First-principles data

When a surface Ga atom (bonded to 3 N, and to O of the adsorbate; level with the adsorbate-free surface's top heavy atom; one of 2 alike) beside reacted HCOOH (split into CHO2 (on Ga) and H (on N)) on pristine GaN(10-10) (coverage 1.01 per nm²) is calculated with r²SCAN+rVV10 (remark: other products may be lower), the shortest Ga-N bond distance is 1.84 angstrom, the longest Ga–N bond length is 1.95 angstrom and the r(Ga_surf–O_ads) is 1.97 angstrom.